According to MACE-MPA-0 (machine-learned potential), In₄As₂NP (Cm) (uniaxial [001] strain of +3%, laterally clamped) has a lowest zone-centre optic mode frequency (negative when imaginary) of 47.68 cm-1.